First-principles data

According to PBE0-D3(BJ), the gas-phase reaction BF2(OH) → BF(OH) + F has an initial-state B-F bond length for the ligand that is lost of 1.327 Å, a total Wiberg-Mayer bond index to the leaving ligand of 0.94, a compliance-based force constant of the bond that breaks of 656 N/m, a net charge on the dissociating ligand in the undissociated reactant from Bader analysis of -0.84 e and an electronic dissociation energy to unrelaxed fragments of 696 kJ/mol.
At the PBE0-D3(BJ) level, the gas-phase reaction BH2F → BH2 + F shows an initial-state B-F bond length for the ligand that is lost of 1.317 Å, a total Wiberg-Mayer bond index to the leaving ligand of 1.07, a compliance-based force constant of the bond that breaks of 700 N/m, a net charge on the dissociating ligand in the undissociated reactant from Bader analysis of -0.83 e and an electronic dissociation energy to unrelaxed fragments of 709 kJ/mol.